pristine tungsten (110) substrate, surface W atom (bonded to 10 W, and to N and Hf of the adsorbate; 0.1 Å above the adsorbate-free surface's top heavy atom) beside the adsorbed product of the step Hf(NMe2)4 → Hf(NMe2)3* + NMe2*, 0.88 nm⁻² coverage by r2SCAN ΔSCF on r2SCAN+rVV10 geometries (remark: its lab check passed, but had no case like this; the product may have lower forms) → W 4f7/2 core-level binding energy (CLBE, Fermi-level reference, aligned to one measured peak) 31.32 eV, W 4f7/2 binding energy shift relative to the substrate peak -0.07 eV, initial-state term of ΔE_B(W 4f7/2) relative to the substrate line 0.09 eV, screening component of the substrate-referenced tungsten 4f7/2 binding-energy shift -0.16 eV